r²SCAN+rVV10 with HSE06 band edges run on h-boron nitride, Ru_i, atoms exchanged with reservoirs of the pure elements (remark: a lower state may be missing; not checked against measurements) finished: formation energy with the Fermi level at midgap = 4.90 eV, ground-state defect charge for E_F − E_V = E_g/2 = 0.00 e
rev-vdW-DF2 with HSE06 band edges run on beta-silicon nitride, O_i, atoms exchanged with reservoirs of the pure elements (remark: a lower state may be missing; not checked against measurements) finished: formation energy with the Fermi level at midgap = 0.40 eV, ground-state defect charge for E_F − E_V = E_g/2 = -2 e